DFT results

We ran DFT (r2SCAN) on selenium substituting for nitrogen (Se_N) in magnesium carbodiimide (space group R-3m) (substituted fraction x = 1/32) and found that its total magnetization of the cell is 1 μB and its largest local spin magnetic moment μ_spin is 0.192 μB.
We ran MACE-MPA-0 (machine-learned potential) on manganese substituting for arsenic (Mn_As) in cadmium diarsenide (space group I4122) (substituted fraction x = 1/16) and found that its substitution energy E_sub is 1.57 eV.
We ran MS0 on CaScHf2N4 (space group Imma) and found that its electronic density of states near the Fermi level (within about 0.4 eV) is 0.157 states/eV per atom.
When iridium substituting for cobalt (Ir_Co) in LaCo (space group P63/mmc) (substituted fraction x = 1/16) is calculated with DFT (r2SCAN), the electronic density of states near the Fermi level (within about 0.4 eV) is 0.598 states/eV per atom, the spin polarization near the Fermi level is 11.28 % and the largest local spin magnetic moment μ_spin is 1.147 μB.
We ran vdW-DF2 on Nb5WMn4 (space group P4/mmm) and found that its electronic density of states near the Fermi level (within about 0.2 eV) is 0.590 states/eV per atom.
When the (10-11) surface of Au4In2Sb (space group R-3m) (12.5 Å film) is calculated with DFT (r2SCAN), the workfunction is 4.49 eV.
We ran hybrid DFT (HSE06) on a neutral nickel monovacancy (V_Ni) in Co6PtNi2Al3 (space group C2/m) (24-atom supercell, elemental reference states) (remark: doubtful: it includes the strain energy of another functional's geometry) and found that its defect formation energy is -0.04 eV.
We ran hybrid DFT (HSE06) on La2Cu3PtGe4 (space group P-4m2) and found that its electronic density of states near the Fermi level (within about 0.4 eV) is 0.332 states/eV per atom.
When FeCoPt2 (space group Cm) is calculated with vdW-DF-cx, the net spin moment is 1.34 μ_B/atom.
When Au2CuSn3 (space group Cmcm) is calculated with r²SCAN+SOC, the electronic density of states near the Fermi level (within about 0.4 eV) is 0.364 states/eV per atom.
We ran hybrid DFT (HSE06) on a neutral oxygen monovacancy (V_O) (next to 1 Fe and 1 Ta) in lead ferrotantalate (space group Amm2) (30-atom supercell) (remark: not the ground state; doubtful: the run may have ended in a false, metastable or unconverged electronic or spin state) and found that its computed maximum bandgap in the neighbourhood of the Fermi energy is 0.732 eV, its computed HOMO-LUMO energy gap ΔEHL is 0.071 eV, its total magnetization of the cell is 13 μB and its largest local spin magnetic moment μ_spin is 3.888 μB.
When tellurium(IV) oxide (space group Fdd2) is calculated with SevenNet-l3i5 (machine-learned potential), the ΔHf is -1.00 eV per atom. In experiments on TeO2 (P41212), the formation enthalpy is -77.3 kcal/mol (298 K).
When the (110) face of CaY4Rh5 (space group P4/mmm) (7.2 Å thick layer) is calculated with DFT (PBEsol), the surface energy σ is 1.45 J/m^2.
When a slab model of the (100) surface of NiAl2 (~8 Å thick ({100} of the parent tetragonal lattice)) is calculated with hybrid DFT (HSE06), the computed band gap is 0.00 eV.
We ran DFT (r2SCAN) on the (11-20) surface of TiCoAl2 (space group R-3m) (8.3 Å film) and found that its net spin moment is 0.52 μ_B/atom.
When platinum substituting for silicon (Pt_Si) in linzhiite (iron disilicide) (6.25% Pt doping) is calculated with r²SCAN+SOC, the electronic density of states near the Fermi level (within about 0.4 eV) is 0.300 states/eV per atom.
We ran BEEF-vdW on Zr5RhZn4 (space group P4/mmm) and found that its electronic density of states near the Fermi level (within about 0.2 eV) is 0.537 states/eV per atom.
When the (100) face of CaMgIn (space group P4/nmm) (13.4 Å thick layer) is calculated with hybrid DFT (HSE06) (remark: doubtful: it includes the strain energy of another functional's geometry), the surface energy σ is 0.75 J/m^2.
We ran r²SCAN+rVV10 on a neutral boron monovacancy (V_B) (next to 2 N and 2 P) in B5N4P (space group Imm2) (70-atom supercell, elemental reference states) (remark: doubtful: the cell isn't fully relaxed) and found that its defect formation energy is -0.76 eV.
When KHgC2N2I (space group Cmcm) is calculated with DFT (r2SCAN), the a is 4.443 Å, the cell parameter along the b axis is 16.21 Å and the cell length c is 9.688 Å.
When Ti2FePt (space group P4/mmm) is calculated with hybrid DFT (HSE06) (remark: doubtful: it includes the strain energy of another functional's geometry), the ΔHf is -0.40 eV per atom.
When the (10-10) face of BaPdO3 (space group P63mc) (14.7 Å thick layer) is calculated with hybrid DFT (HSE06), the surface energy σ is 0.48 J/m^2.
When the (110) face of CaZn (space group Pm-3m) (10.2 Å thick layer) is calculated with DFT (PBEsol), the workfunction is 3.11 eV.
We ran DFT (PBEsol) on LaYNi4Sn2 (space group P-6m2) and found that its mean atomic volume is 18.1 Å^3/atom.
We ran hybrid DFT (HSE06) on GaAl4BP6 (space group Cm) and found that its mean atomic volume is 18.8 Å^3/atom.
We ran DFT (r2SCAN) on the (101) face of BaScP (space group P4/nmm) (7.8 Å thick layer) and found that its mean nearest-neighbour distance is 2.808 Å, its film thickness (nucleus to nucleus) is 6.585 Å and its closest atom–atom distance is 2.570 Å.
We ran hybrid DFT (HSE06) on the (100) face of Y3GeTe2 (space group Immm) (4.2 Å thick layer) and found that its computed band gap is 0.00 eV.
When a neutral copper monovacancy (V_Cu) in Ti2MnPt2CuAl2 (space group P-4m2) (32-atom supercell, elemental reference states) is calculated with DFT (PBEsol), the defect formation energy is 0.12 eV.
We ran SOGGA11 on zinc substituting for gallium (Zn_Ga) (site 1 of 7) in Ga7P2Sb5 (space group Cm) (substituted fraction x = 1/21) and found that its substitution energy E_sub is 0.38 eV.
When BaSr2TeS2 (space group Cc) is calculated with MACE-MPA-0 (machine-learned potential), the ΔHf is -1.96 eV per atom.
When the (110) surface of B19 WIr (space group Pmma) (5.9 Å film) is calculated with vdW-DF-C09, the computed band gap is 0.00 eV.
When Ba2MgP2 (space group Cmc21) is calculated with WC (remark: doubtful: it includes the strain energy of another functional's geometry), the ΔHf is -1.12 eV per atom.